Simulation summary

At the LAK on r2SCAN geometries level, an In atom (bonded to 5 O at 2.06 to 2.29 Å) in low-density amorphous InGaZnO$_{4}$ (5.24 g/cm³) (quenched structure 3, no defects) (remark: such values missed their lab check, which had only other elements; a learned potential made the glass) shows a quadrupole coupling C_Q of ¹¹⁵In of -273 MHz.